First-principles data

Crystal; Space group; Functional; DOS near EF (about ±0.2 eV) [states/eV per atom]; Maximum spin magnetic moment on a single atom [Bohr magnetons]
SrFeSnBi; I4/mmm, tetragonal; r2SCAN meta-GGA; 0.593; 2.833